DFT results

monoclinic Cu1 O3 Si1 (20$\bar{1}$) [#12] / r2SCAN+U+rVV10 / surface energy 0.13 J/m²
hexagonal Cr1 N2 V1 (20$\bar{2}$1) [#194] / r²SCAN / surface energy 2.79 J/m²
monoclinic Cd30 S11 Se21 Sn1 (111) [#8] / r2SCAN+rVV10 (remark: may be polar) / surface energy 0.53 J/m²
Re2AlGe [P4mm], (112) surface / r²SCAN (remark: perhaps lowered by a distortion) / surface energy 1.74 J/m²
cubic Ge53 Hf1 (311) [#216] / r²SCAN (remark: may be polar) / surface energy 1.15 J/m²
tetragonal Cr2 Ti1 (110) [#139] / r²SCAN / surface energy 2.19 J/m²
Cu3Sn [P63/mmc], (10-10) surface / r2SCAN+rVV10 / surface energy 1.19 J/m²
spinel CdSc$_{2}$S$_{4}$ (111) / r2SCAN+rVV10 / surface energy 0.96 J/m²
rhombohedral N2 Sc2 Zr1 (0001) [#166] / r2SCAN+rVV10 / surface energy 1.50 J/m²
orthorhombic Na2 O4 Te1 (100) [#60] / r²SCAN / surface energy 0.63 J/m²
monoclinic H3 N1 O3 W1 (110) [#7] / r2SCAN+rVV10 (remark: may be polar) / surface energy 1.05 J/m²
cubic Gd7 Rh17 (100) [#215] / r²SCAN / surface energy 1.80 J/m²
monoclinic Ag2 Bi1 Br2 F3 (201) [#12] / r²SCAN / surface energy 0.17 J/m²
monoclinic Al1 Ca1 Hf1 La1 O6 (112) [#7] / r²SCAN / surface energy 1.45 J/m²
tetragonal Ga2 La4 O1 (101) [#139] / r²SCAN (remark: perhaps lowered by a distortion) / surface energy 0.79 J/m²
orthorhombic Li3 Sb1 Se4 (100) [#33] / r2SCAN+rVV10 / surface energy 0.33 J/m²
hexagonal Mo1 O3 (21$\bar{3}$0) [#176] / r2SCAN+U+rVV10 / surface energy 0.41 J/m²
orthorhombic Cd1 Cl3 Rb1 (100) [#62], terminated at a different atomic plane / r2SCAN+rVV10 (remark: perhaps lowered by a distortion) / surface energy 0.45 J/m²
hexagonal Au2 B1 Mg3 Pt3 (21$\bar{3}$0) [#189] / r²SCAN / surface energy 1.34 J/m²
D022 TaAl$_{3}$ (101) [#139] / r²SCAN / surface energy 2.04 J/m²
cubic Ac3 In1 N1 (100) [#221] / r²SCAN / surface energy 0.71 J/m²
Cu3Au-type Ni$_{3}$Pt (111) / r²SCAN / surface energy 1.86 J/m²
tetragonal Nb2 O7 Y2 (301) [#109] / r²SCAN (remark: may be polar) / surface energy 1.08 J/m²
hexagonal Sn1 Zr2 (21$\bar{3}$1) [#189] / r²SCAN / surface energy 1.72 J/m²